DFT results

Sr2AsAt (space group R-3m, no. 166) | PBEsol | bulk modulus: 29 GPa
La3ZnIn2 (space group P-3m1, no. 164) | LDA | average DOS within approximately ±0.4 eV of the Fermi level: 0.876 states/eV per atom
TiCuAl(11-20) (space group P-6m2, no. 187), 8.4-Å-thick slab | HSEsol (remark: doubtful: it includes the strain energy of another functional's geometry) | γ_surf: 2.12 J m⁻²
CaNi2Ga2 (space group Fmmm, no. 69) | PBEsol | atomic volume: 16.2 Å³ per atom